Computed values

H_i in the interfacial region of Si₂N₂O on Si(001), 5.6 Å into the Si from interface 1, bonded to 2 Si at charge +1, bonded to 1 Si at charge -1
functional: hybrid DFT (HSE06)
remark: one site in one model; a metastable level; its depth differs with its charge; this method missed its lab check
thermodynamic charge-state transition energy (0/-1) from the top of the silicon valence band: 0.67 eV
trap depth below the Si conduction band, 0/-1 transition: 0.45 eV
ε(0/-1) − E_VBM, a-Si₂N₂O: 2.16 eV
(0/-1) charge transition level below the CBM of amorphous Si₂N₂O: 2.85 eV

Si monovacancy near the interface between Si₄O₅N₂ and Si(001), 7.7 Å into the Si from interface 1, at a site bonded to 4 Si
functional: DFT (r2SCAN)
remark: one site in one model; one charge is only metastable; a nearby site is lower; a lower state of another sort isn't counted; a broken-symmetry spin state; the same calculation in HSE06 missed its lab check
thermodynamic charge-state transition energy (+1/0) from the top of the silicon valence band: -0.11 eV

O vacancy with added 2 Cl near the interface of SiO2 on Si(001) (model 2), 0.8 Å into the Si from interface 1
functional: hybrid DFT (HSE06)
remark: one site in one model; one charge is only metastable; includes a wider rearrangement of the stack; this method missed its lab check
thermodynamic charge-state transition energy (+2/0) from the top of the silicon valence band: -0.87 eV
thermodynamic charge-state transition energy (+1/0) from the top of the silicon valence band: -1.87 eV
thermodynamic charge-state transition energy (0/-1) from the top of the silicon valence band: 2.72 eV

H_i in the interfacial region of HfO₂ on Si(001), 7.9 Å into the Si from interface 2, the lower (001) face of Si against HfO2, bonded to 2 Si at charge +1, bonded to 1 Si at charge -1
functional: TASK
remark: one site in one model; a metastable level in HSE06; its depth differs with its charge; the same calculation in HSE06 missed its lab check
thermodynamic charge-state transition energy (0/-1) from the top of the silicon valence band: 0.65 eV